1. a Si dangling bond (backed by three O) near the interface of SiO2 on Si0.5Ge0.5(001) strained to Si, 3.6 Å into the amorphous SiO2 from interface 2, total charge 0, reaction: Si-H + HF → Si-F + H2: RPBE (remark: one path at one site in one model; the reactants have a lower arrangement; not checked against measurements) E_rel of the initial state (ref. charge-neutral passivated site alone and free HF) 0.56 eV